Compound  Symmetry  System  Theory  Formation energy [eV]
CsCuC2  P42/mmc  neutral Cu vacancy, 32-atom cell, from the pure elements  SevenNet-l3i5 (machine-learned potential)  3.09